Computed values

[DFT-PBE] Sn3N4 (tin nitride) [P31c], S atom occupying a N lattice site (S_N) (site 4 of 4), on 1 of 16 sublattice sites: calculated E_LUMO − E_HOMO = 0.000 eV
[MACE-MPA-0 (machine-learned potential)] Ta3Nb3C5N [Pm]: Debye temperature derived from elastic moduli = 401.7 K
[DFT-PBEsol] GaAlN2(11-20) surface [P3m1], 9.4-Å-thick slab: ionisation energy = 5.9 eV
[DFT-PBE] B6P (boron subphosphide) [R-3m], neutral B vacancy (V_B) (next to 6 B), 28-atom host supercell, P-rich regime: E_f = 4.5 eV
[rigid-ion Morse (force field)] MgZn3O4 [R3m], (11-20) surface, 4.8 Å film: specific surface energy = 1.3 J/m2
[DFT-r2SCAN] Pd7Se2(0 1 0) surface [P2_1/c], 5.3-Å-thick slab: WF = 4.7 eV
[DFT-PBEsol] FeNiB2(1 0 0) surface [Pmn2_1], 6.1-Å-thick slab (remark: doubtful): mean distance to the closest neighbouring atom = 1.921 Å, distance between the top and bottom atomic planes of the slab = 4.651 Å, minimum interatomic distance = 1.794 Å
[optB88-vdW] TaNbFe4Al2 [R-3m] (remark: doubtful: the gap is so narrow that the bands may be inverted): harmonic mean of the directional hole effective masses = 0.506 m0
[DFT-PBE] CdZn4S4Se(11-20) surface [R3m], 5.9-Å-thick slab: ionisation energy = 6.0 eV
[DFT-PBEsol] 1T-rhodium ditelluride(10-10) surface [P-3m1], 16.9-Å-thick slab: specific surface energy = 0.8 J/m2
[WC] CsRb3Na2O6 [Pmm2]: harmonic mean of the directional hole effective masses = 4.995 m0
[DFT-PBEsol] In3PSb2 [Imm2], (010) surface, 20.1 Å film: ionisation energy = 4.6 eV
[PBE+D3] tetragonal lanthanum dicarbide(0 0 1) surface, 13.1-Å-thick slab: D(E) averaged from about 0.2 eV below to about 0.2 eV above E_F = 0.348 states/eV per atom
[DFT-PBEsol] NbMo2TiN4 [P2/m]: D(E) averaged from about 0.4 eV below to about 0.4 eV above E_F = 0.323 states/eV per atom
[revPBE+D3] zinc-blende AlP [F-43m]: G_H = 46.85 GPa, isotropic Young's modulus in the Voigt–Reuss–Hill (VRH) scheme = 119.2 GPa, elastic stiffness constant C11 = 128.1 GPa, elastic stiffness constant C12 = 66.89 GPa, elastic stiffness constant C44 = 62.35 GPa, Poisson's ratio (Voigt–Reuss–Hill average) = 0.272
[DFT-PBEsol] Cd3HgS4 [P-43m] (remark: doubtful): V/N = 25 A^3/atom